Simulation summary

## amorphous InGaZnO4 (cooled at 270 K/ps), metal atom (of those within 4 Å) whose 1s level changes most at an O vacancy (charge +2)
DFT-r2SCAN results
remark: such values missed their lab check; a learned potential made the glass; some sites include a lasting rearrangement of the glass
size of the quadrupole coupling C_Q of ⁶⁷Zn (mean over 12 sites where that is Zn): 38.8 MHz
size of the quadrupole coupling C_Q of ⁶⁷Zn (lowest of 12 sites where that is Zn): 15.0 MHz
size of the quadrupole coupling C_Q of ⁶⁷Zn (highest of 12 sites where that is Zn): 59.6 MHz
scatter (1σ) of the size of the quadrupole coupling C_Q of ⁶⁷Zn (over 12 sites where that is Zn): 14.2 MHz
size of the quadrupole coupling C_Q of ⁶⁷Zn (mean over the 7 sites where it's bonded to 4 O): 29.6 MHz